A surface Ti atom (bonded to 5 N, and to O of the adsorbate; 0.1 Å below the adsorbate-free surface's top heavy atom; one of 3 alike) beside intact adsorbed tricarbonyl(2,3-dimethylbutadiene)ruthenium on bare, unpassivated (100) TiN (coverage 0.86 per nm²) was studied in PBEsol ΔSCF on r²SCAN+rVV10 geometries (remark: its lab check passed, but had no case like this), where its core-level Ti 2p3/2 binding-energy shift (relative to the substrate's own line) equals 0.16 eV.

Within PBEsol ΔSCF on r²SCAN+rVV10 geometries, a surface Ti atom (bonded to 8 Si, and to O of the adsorbate; 0.1 Å above the adsorbate-free surface's top heavy atom; one of 2 alike) beside reacted MoO2Cl2 (split into ClMoO2 (on Si and Ti) and Cl (on Ti)) on clean C54-TiSi2(001) (coverage 0.64 per nm²) (remark: its lab check passed, but had no case like this; the thin slab distorts; the surface is metastable, as it has a lower form; other products may be lower) is found to have a core-level Ti 2p3/2 binding-energy shift (relative to the substrate's own line) of 0.78 eV.